Simulation summary

Mo2SSe3 [P-6m2] by DFT-PBE (remark: doubtful: it includes the strain energy of another functional's geometry) => formation energy -0.69 eV/atom
MnFeCo3Ni3 [P4mm], +1% axial strain in the [110] direction by MEAM (force field) => energy relative to the unstrained cell 0.766 meV/atom, uniaxial stress, positive in tension 2.154 GPa
SnS2 [I-42d] by PET-OMAD-S+D3(BJ) (machine-learned potential) => volume 24.5 Å³/atom
NiBF5 [P4/n] by PBE+U => largest spin moment on one atom 1.850 μB